First-principles data

Q: What does HSE06 give for ordered Hf0.5Ti0.5Mo (Fm-3m, No. 225) (remark: doubtful: it includes the strain energy of another functional's geometry)?
A: The formation energy is 0.13 eV/atom.

Experimentally, AgInSe2 (I-42d) has a formation enthalpy of -241.8 kJ/mol.
Task: estimate the PBEsol result for CuAu-ordered silver indium selenide.
Answer: formation energy -0.36 eV/atom

Task: estimate the PBEsol result for Ta3C2Si (P63/mmc, No. 194).
Answer: formation energy -0.62 eV/atom

Task: estimate the optB86b-vdW result for the Ag-Pd-Sn compound Ag2PdSn (Amm2, No. 38) (remark: doubtful: it includes the strain energy of another functional's geometry).
Answer: formation energy -0.03 eV/atom

Q: What does r2SCAN+SOC give for the Mo-Ag compound Mo3Ag (P2/m, No. 10) (remark: doubtful: it includes the strain energy of another functional's geometry)?
A: The formation energy is 0.40 eV/atom.

Task: estimate the HSE06 result for lanthanum scandium arsenide (LaScAs) (P4/nmm, No. 129).
Answer: formation energy -1.17 eV/atom

Q: What does BEEF-vdW give for MgHg2ZnTe2S2 (Fmm2)?
A: The formation energy is -0.44 eV/atom.

Q: What does r2SCAN+D3(BJ) give for SnVS4 (R3m)?
A: The formation energy is -0.60 eV/atom.

Q: What does RPA@PBEsol give for the Pd-Co-Au compound Pd2CoAu (P4/mmm, No. 123) (remark: doubtful: it includes the strain energy of another functional's geometry)?
A: The formation energy is -0.05 eV/atom.

Task: estimate the LAK result for ordered Ga0.25In0.75P0.25As0.75 (Cm, No. 8) (remark: doubtful: it includes the strain energy of another functional's geometry).
Answer: formation energy -0.44 eV/atom

Experiment gives Ni2Si (Pnma) a formation enthalpy of -132 kJ/mol.
Q: What does r2SCAN give for dinickel silicide (Ni2Si) (P-62m, No. 189)?
A: The formation energy is -0.53 eV/atom.

Q: What does MACE-MPA-0 (machine-learned potential) give for beryllium mercury zinc telluride (BeHg2ZnTe4) (Pmm2, No. 25)?
A: The formation energy is -0.27 eV/atom.

Q: What does r2SCAN-L give for ordered Sn0.125Ge0.625Si0.25 (P3m1, No. 156) (remark: doubtful: it includes the strain energy of another functional's geometry)?
A: The formation energy is 0.07 eV/atom.

Q: What does rVV10+SOC give for ordered Zn0.5Cd0.5Se (P-4m2, No. 115)?
A: The formation energy is -0.61 eV/atom.

Q: What does SevenNet-0 (machine-learned potential) give for CdPb3S3Se (R3m)?
A: The formation energy is -0.48 eV/atom.

Q: What does rVV10 give for BeZnI2Br2 (C2)?
A: The formation energy is -1.01 eV/atom.

Q: What does PBEsol give for PbCd3Se2Te2 (Amm2)?
A: The formation energy is -0.40 eV/atom.

Q: What does LDA give for tantalum niobium nitride (TaNb5N6) (P-6m2, No. 187) (remark: doubtful: it includes the strain energy of another functional's geometry)?
A: The formation energy is -1.76 eV/atom.

Q: What does PET-OMat-S (machine-learned potential) give for ordered Sn0.5Ge0.25Si0.25 (P3m1, No. 156)?
A: The formation energy is 0.12 eV/atom.

Q: What does r2SCAN give for MgSnPBi (I212121, No. 24)?
A: The formation energy is -0.19 eV/atom.

Q: What does r2SCAN give for Nb2V2CN3 (Pmm2, No. 25)?
A: The formation energy is -1.01 eV/atom.

Task: estimate the SG4 result for Tl2SiSe3 (P-1, No. 2) (remark: doubtful: it includes the strain energy of another functional's geometry).
Answer: formation energy -0.41 eV/atom

Q: What does LDA give for Cu2InAlS2Se2 (P1) (remark: doubtful: it includes the strain energy of another functional's geometry)?
A: The formation energy is -0.61 eV/atom.

Task: estimate the r2SCAN+rVV10 result for hafnium nickel silicide (HfNi2Si2) (I4/mmm, No. 139).
Answer: formation energy -0.79 eV/atom